{"formula": "surface reaction SiH2N(C(CH3)(NCH3))(CH3)(ads) → SiHN(C(CH3)(NCH3))(CH3)(ads) + H(ads) on RuSi(110) (CsCl structure type, Ru/Si termination)", "xc": "optB88-vdW//rev-vdW-DF2", "remark": "not checked against measurements", "ΔE_rxn (species adsorbed separately) [eV]": 0.17}
{"formula": "bare Cu(100) substrate", "case": "ordered monolayer of the phosphonic acid C8H19O3P (R-PO(OH)2 → RPO3* + H2, R = octyl), coverage 3.94 molecules nm⁻², 1 per surface cell", "xc": "r2SCAN+rVV10 on rev-vdW-DF2 geometries", "remark": "this kind of calculation missed its lab check; such changes were mostly too negative", "change in work function after coating (Δφ) [eV]": -0.03}
{"formula": "(021) twin plane in monoclinic HfO2", "xc": "r²SCAN", "largest interstitial void radius, measured to the nearest nucleus [Å]": 2.10}
{"formula": "near-interfacial V_O defect with one H atom added, a-Al2O3 on a-InGa3Zn2O8", "case": "2.0 angstroms inside the Al2O3 (amorphous) from interface 1", "xc": "r²SCAN", "remark": "one site in one model; shallow levels aren't counted; the passivant doesn't stay bonded at the defect; includes a wider rearrangement of the stack", "stable charge state q for any EF in the a-InGa3Zn2O8 gap [e]": 3}
{"formula": "perovskite BaZrO3 with 6 Ca for Ba in 8 formula units", "case": "one quasi-random cell, stress-free", "xc": "HSE06 on r2SCAN+rVV10 geometries", "remark": "not checked against measurements; the perovskite cell's tilts and polarity may come from its cation order", "formation energy relative to 0.25 perovskite BaZrO3 + 0.75 perovskite CaZrO3 [meV per formula unit]": 128.9}
{"formula": "NHNH adsorbed on the Ru (10-11) facet", "xc": "RPBE//rev-vdW-DF2", "remark": "the same calculation in rev-vdW-DF2 missed its lab check", "surface binding energy of the adsorbate, Eb (negative if bound) [eV]": -2.40, "formation energy with NH3(g) and H2(g) as reference states [eV]": 0.85}
{"formula": "Mo in place of one Pt atom 4.6 Å below the Pt(111) surface", "xc": "rev-vdW-DF2", "remark": "this method missed its lab check on pure metals", "substitution energy E_sub (Mo on the Pt site, elemental solid reference states) [eV]": -1.83}
{"formula": "(Mg, Ti)-codoped w-AlN with Mg on 16.7% and Ti on 16.7% of cation sites", "case": "(0001) layer biaxially strained by 0%, one Al32Mg8Ti8N48 quasirandom cell, no configurational averaging", "xc": "r2SCAN+rVV10", "mean Born effective charge of N, ⊥ c [e]": -2.64, "average Born effective charge of N, ∥ c [e]": -2.82}
{"formula": "reaction Ni(tmeda)(C2H5)Cl* → Ni(tmeda)Cl* + C2H5* on Al/Ni-terminated NiAl(110)", "case": "tmeda: tetramethylethylenediamine", "xc": "r2SCAN+rVV10//rev-vdW-DF2", "remark": "the same calculation in rev-vdW-DF2 missed its lab check", "forward barrier Ea,fwd, referenced to the adsorbed reactant [eV]": 0.75}
{"formula": "vacant O site near the boundary between non-crystalline HfO2 and non-crystalline InGa3Zn2O8", "case": "1.0 angstroms inside the HfO2 (amorphous) from interface 1", "xc": "HISS", "remark": "one site in one model; shallow levels aren't counted; includes a wider rearrangement of the stack; a lower structure may be missing", "stable charge state q for any EF in the a-InGa3Zn2O8 gap [e]": 2}
{"formula": "polar orthorhombic (Pca21) ZrO2 with Sc on 3.12% of the cation sites and Nb on 3.12% of the cation sites", "case": "zero stress, single Zr30ScNbO64 SQS cell, homogeneous polarization switching with polar and spacer layers interchanged", "xc": "r2SCAN+rVV10", "remark": "another path to the same state is lower", "volume per cation site at the transition state [Å³]": 36.28, "calculated electronic band gap (at the transition state) [eV]": 4.1}
{"formula": "gaseous B(NMe2)2", "case": "name: bis(dimethylamido)boron", "xc": "CCSD(T)//ωB97X-D3(BJ)", "remark": "not checked against measurements", "vertical ionization energy [eV]": 6.43, "AIE [eV]": 4.93}
{"formula": "K2SrIn7", "sg": "Cmcm", "case": "r2SCAN structure, axes a < b < c", "xc": "LAK", "Sharvin conductance per unit area through the (001) plane [×10¹⁵ S/m²]": 0.145, "Sharvin conductance per unit area through the (100) plane [×10¹⁵ S/m²]": 0.199, "Sharvin conductance per unit area through the (010) plane [×10¹⁵ S/m²]": 0.158, "Sharvin conductance per unit area through the (110) plane [×10¹⁵ S/m²]": 0.194, "Sharvin conductance per unit area through the (101) plane [×10¹⁵ S/m²]": 0.199, "Sharvin conductance per unit area through the (011) plane [×10¹⁵ S/m²]": 0.164}
{"formula": "Ti(C5Me5)(OMe)3 adsorbed on bare C54-TiSi2(001)", "case": "0.64 intact molecules per nm²", "xc": "rev-vdW-DF2", "remark": "partly dissociated, with a bond stretched by over 18%; the thin slab distorts; the surface is metastable, as it has a lower form", "shortest bond length between an O atom of the adsorbate and an Ti atom of the surface [Å]": 1.95}
{"formula": "4H-SiC", "sg": "P63mc, no. 186", "case": "B dopant on a C site, lowest-energy structure taken separately for each charge", "xc": "DD-r2SCAN", "remark": "not checked against measurements", "E(+/0) - E_VBM [eV]": 0.32, "∂(ε(+1/0) − E_VBM)/∂P [meV/GPa]": 1, "pressure coefficient of the (+1/0) transition level relative to the conduction band, as depth below the CBM [meV/GPa]": 2}
{"formula": "a-In–Ga–Zn–O with cation ratio In:Ga:Zn = 2:1:1", "case": "O atom (of a hydroxyl; neighbours Zn at 2.01 Å (which has 4 O), In at 2.22 Å (6 O), In at 2.37 Å (7 O); H at 0.967 Å; 0.97 Å from the defect) at interstitial H (charge +1; as a hydroxyl; nearest metals Zn at 2.3 Å, In at 2.6 Å, In at 2.7 Å, In at 2.9 Å and In at 2.9 Å)", "xc": "r²SCAN", "remark": "such values missed their lab check; a learned potential made the glass", "NQCC C_Q for ¹⁷O [MHz]": -6.95, "EFG asymmetry parameter η": 0.39}